1. an O vacancy near the interface of amorphous Al2O3 on SnO(001), 1.7 Å into the amorphous Al2O3 from interface 1, total charge 0, reaction: the O vacancy + H2 → 2 H on its cations: HISS (remark: one path at one site in one model; not checked against measurements) energy change from the isolated neutral site and gaseous H₂ to the initial state -0.02 eV, ETS − E(site⁰) − E(H₂, gas) 0.96 eV, energy of the reaction-path end point relative to the neutral site and H₂ at infinite separation -0.93 eV
2. vacant O site near the boundary between non-crystalline La₂O₃ and non-crystalline SiO₂, 0.3 Å into the amorphous SiO2 from interface 1, total charge 0, reaction: the O vacancy + H2 → 2 H on its cations: r2SCAN meta-GGA (remark: one path at one site in one model; the H2 is bound to the site; the start is hardly a minimum; not checked against measurements) energy change from the isolated neutral site and gaseous H₂ to the initial state 0.39 eV
3. a regular Si-O bond near the interface of SiO2 on the polar faces of 4H-SiC (model 3), 0.2 Å into the amorphous SiO2 from interface 1, the Si face, (0001), of 4H-SiC against SiO2, total charge 0, reaction: Si-O + H2 → Si-H + H-O: HSE06 hybrid DFT (remark: one path at one site in one model; not checked against measurements) energy change from the isolated neutral site and gaseous H₂ to the initial state 0.14 eV, ETS − E(site⁰) − E(H₂, gas) 2.17 eV, energy of the reaction-path end point relative to the neutral site and H₂ at infinite separation 0.25 eV
4. an O vacancy near the interface of amorphous HfO2 on amorphous SiO2, 0.6 Å into the amorphous HfO2 from interface 2, total charge 0, reaction: the O vacancy + H2 → 2 H on its cations: HISS (remark: one path at one site in one model; not checked against measurements) energy change from the isolated neutral site and gaseous H₂ to the initial state 0.96 eV, ETS − E(site⁰) − E(H₂, gas) 1.51 eV, energy of the reaction-path end point relative to the neutral site and H₂ at infinite separation -0.91 eV
5. an O vacancy near the interface of SiO2 on Si(110), 2.6 Å into the amorphous SiO2 from interface 1, total charge 0, reaction: Si-Si + H2 → Si-H + H-Si: RPBE (remark: one path at one site in one model; may include a change elsewhere in the stack; not checked against measurements) energy change from the isolated neutral site and gaseous H₂ to the initial state 0.32 eV, ETS − E(site⁰) − E(H₂, gas) 2.52 eV, energy of the reaction-path end point relative to the neutral site and H₂ at infinite separation -0.06 eV
6. an O vacancy near the interface of amorphous HfO2 on monolayer WSe2, 6.3 Å into the amorphous HfO2 from interface 1, total charge 0, reaction: among the atoms of the O vacancy + H2, a step that breaks Hf-O, Hf-O, Hf-O and Hf-H and forms Hf-H and Hf-O: r2SCAN+rVV10 (remark: one path at one site in one model; the start was held apart, and is no minimum; the H2 is bound to the site; the start differs between HSE06 and r2SCAN; not checked against measurements) energy change from the isolated neutral site and gaseous H₂ to the initial state 0.23 eV
7. regular Si-O bond adjacent to the HfO₂/Si(001) interface, 0.4 Å into the Si from interface 1, the upper (001) face of Si against HfO2, total charge 0, reaction: Si-O + H2 → Si-H + H-O: HSE06 hybrid DFT (remark: one path at one site in one model; not checked against measurements) energy change from the isolated neutral site and gaseous H₂ to the initial state 0.46 eV, ETS − E(site⁰) − E(H₂, gas) 2.59 eV, energy of the reaction-path end point relative to the neutral site and H₂ at infinite separation 2.42 eV
8. an O vacancy near the interface of SiO2 on the polar faces of Al0.25Ga0.75N, 3.0 Å into the amorphous SiO2 from interface 1, the metal face, (0001), of Al0.25Ga0.75N against SiO2, total charge 0, reaction: Si-Si + H2 → Si-H + H-Si: HSE06 hybrid DFT (remark: one path at one site in one model; an end point may not be fully relaxed; not checked against measurements) energy change from the isolated neutral site and gaseous H₂ to the initial state 0.76 eV, ETS − E(site⁰) − E(H₂, gas) 1.37 eV, energy of the reaction-path end point relative to the neutral site and H₂ at infinite separation -0.56 eV